At the r2SCAN meta-GGA level, the Si vacancy at the Si-core 30° Shockley partial in the basal plane of SiC in P63mc, no. 186 (4H polytype, Burgers vector 1/3⟨1-100⟩, line along ⟨11-20⟩, glide plane (0001), core structure: glide set, with its core atoms paired along the line, one defect per 12.3 Å of line) (remark: not checked against measurements; a neighbour fills the vacancy at the core or in the bulk) shows an ε(-1/-2) − E_VBM in the bulk of 2.01 eV and an ε(-2/-3) − E_VBM in the bulk of 2.33 eV.